{"formula": "monoclinic Sb₂SSeTe", "sg": "P2₁/m, no. 11", "case": "under biaxial strain of +2% in the (010) plane", "xc": "HSE06+D3(BJ)", "computed E_gap [eV]": 0.3}
{"formula": "cubic Li-Hf-Rh-Pb compound LiHfRhPb", "sg": "F-43m, no. 216", "xc": "DFT (LDA)", "harmonic average of the effective mass of holes over crystal directions [m_0]": 0.572}
{"formula": "monoclinic barium platinum phosphide (Ba₄PtP)", "sg": "P2/m, no. 10", "xc": "DFT (r2SCAN)", "remark": "without LO-TO splitting", "highest-frequency Γ mode without LO–TO splitting [cm-1]": 208}
{"formula": "monoclinic rubidium potassium thallium iodide (RbK₃Tl₂I₆)", "sg": "C2, no. 5", "xc": "DFT (r2SCAN)", "E_form [eV per atom]": -1.5}